DFT-PBEsol predicts that the band of the Sn-O stretch of OH bonded to Hf and Sn (one mode per cell) at the reacting site after the step Sn-O-H* + HfCl4 → Sn-O-HfCl3* + HCl (earlier: SnCl4 binds at O-H and loses Cl as HCl, then H2O replaces the grafted group's Cl with OH, releasing HCl (three times)) on α-cristobalite SiO2(101) surface with 4.9 single silanol groups per nm² (slab model with a cell area of 1.6 nm²) (remark: the product may have lower forms) has a d_avg of the bonds involved in the stretching mode of 2.100 Å.